Formula	Symmetry	Case	Theory	Remark	Result
cubic ScTaRu₂	Fm-3m	(110) surface, 11.1 Å thick film	DFT-PBEsol	-	E_vac − EF 4.33 eV
InGaSSe	Pm	-	MACE-MPA-0+D3(BJ) (machine-learned potential)	-	E_form -0.59 eV per atom
2H-SiGe	-	(10-10) surface, 16.9-Å-thick slab passivated with hydrogen	HSE06@PBE	-	ionization energy 4.64 eV
Zn2SSe	R3m	(11-20) surface, 7.8 Å film	HSE06@PBE	-	conduction band minimum below the vacuum level 3.33 eV
Ga2Al2AsSb3	Pm	-	DFT-PBE	-	theoretical Eg 0.45 eV
tetragonal SrAlGa₃	I-4m2	-	PET-OMat-S (machine-learned potential)	-	V/N 21.7 A^3/atom
orthorhombic Al₄PAs₃	Pmm2	-	DFT-PBE	-	theoretical widest band gap in the vicinity of the Fermi level 1.355 eV; theoretical highest occupied to lowest unoccupied eigenvalue gap 1.355 eV
orthorhombic PbSnS₂	Amm2	neutral S vacancy (5-fold site), 24-atom supercell, elemental reference states	r2SCAN+rVV10+SOC	doubtful: it includes the strain energy of another functional's geometry	defect formation enthalpy ΔHf 2.34 eV